First-principles data

Compound, Case, Method, Remark, Result
F-43m SiGe with [Mn_Ge] = 1.5×10²¹ cm⁻³ (6.25% of Ge sites), "ordered alloy, periodic array of neutral dopants, at the undoped r2SCAN lattice, no spin-orbit coupling", LAK on r²SCAN geometries, not checked against measurements; its carriers are neither clearly free nor bound, energy of the L valley above the CBM (undoped) 0.451 eV
silicon-doped GaSb (F-43m) with a dopant concentration of 5.5×10²⁰ atoms/cm³ (3.12% of the gallium replaced), "periodic array of neutral dopants, at the undoped r2SCAN+rVV10 lattice, no spin-orbit coupling", LAK on r²SCAN geometries, not checked against measurements, energy of the L valley above the CBM (undoped) 0.126 eV; dopant-induced change in the L-valley offset from the conduction band edge 0.002 eV; Δ-valley energy at 0.81 Γ–X relative to the CBM (undoped) 0.455 eV; doping-induced shift of the conduction band valley at 0.81 of the way from Γ to X relative to the band edge 0.025 eV